Simulation summary

YSeO₃F (space group P2₁/c), H_O center (3-fold site), substituted fraction x = 1/12
functional: LDA
remark: doubtful
computed widest gap near the Fermi level: 1.774 eV

CoPt₃Cu₃Ni (space group C2)
functional: r2SCAN
volume: 12.9 Å³/atom